Computed values

crystal & space group & experiment & functional & remark & enthalpy of formation [eV atom⁻¹] \\
\hline
ordered PbGeS₁.₅Se₁.₅ & C2/m, no. 12 & - & SCAN & doubtful: it includes the strain energy of another functional's geometry & -0.20 \\
CoNi₆Pt & P4/mmm, no. 123 & - & PET-OMat-S (machine-learned potential) & - & -0.03 \\
As₆GaIn₆P & Imm2, no. 44 & - & DFT (PBE) & - & -0.24 \\
MoTaW2 & Cmm2 & - & PET-OMat-S (machine-learned potential) & - & -0.06 \\
hexagonal Mg2Ni & P6222 & formation enthalpy = -51.9 kJ/mol & vdW-DF-C09 & doubtful: it includes the strain energy of another functional's geometry & -0.13 \\
ordered MgTi₀.₅Hf₀.₅O₃ & R3, no. 146 & - & SevenNet-l3i5+D3(BJ) (machine-learned potential) & - & -3.14 \\
ordered Zr₁.₅Ti₁.₅InC & P4mm, no. 99 & - & DFT (PBEsol) & doubtful: it includes the strain energy of another functional's geometry & -0.57 \\
S₂Se₂TaW & P3m1, no. 156 & - & PET-OMat-S (machine-learned potential) & doubtful: it includes the strain energy of another functional's geometry & -0.77 \\
CoK₂Se₂ & Ibam, no. 72 & - & DFT (PBEsol) & not the ground state & -0.70 \\
Ge₂O₅Sc₂ & P3̄m1, no. 164 & - & rev-vdW-DF2 & - & -2.34 \\
CHf₂N₂Ti & P3̄m1, no. 164 & - & PET-OMat-S (machine-learned potential) & - & -1.53 \\
FeNi₂ & Cmmm, no. 65 & - & LAK & doubtful: it includes the strain energy of another functional's geometry & -0.10 \\